First-principles data

DFT-LDA predicts that Pt8Ag (I4/mmm, tetragonal) has a calculated energy gap of 0.00 eV.
DFT (PBEsol) gives RbKAuP (Ama2, orthorhombic) a calculated energy gap of 0.85 eV.
HISS+SOC predicts that Hf2PTe2 (R-3m, rhombohedral) (constrained to the Hf2PSe2 lattice) has a calculated energy gap of 0.00 eV.
HSE06 hybrid DFT gives CaScCu2Si2 (P-3m1, trigonal) a calculated energy gap of 0.00 eV.
Experimentally, Li2O (Fm-3m) has a band gap of 8.0 eV (single crystal). optB88-vdW predicts that antifluorite lithium oxide has a calculated energy gap of 5.15 eV.
evGW@r²SCAN gives RbKAu2C4 (P-4m2, tetragonal) a calculated energy gap of 4.06 eV.
HSEsol predicts that InGa4PAs4 (R3m, rhombohedral) has a calculated energy gap of 0.94 eV.
r2SCAN meta-GGA predicts that LuInSi2O7 (C2, monoclinic) has a calculated energy gap of 4.20 eV.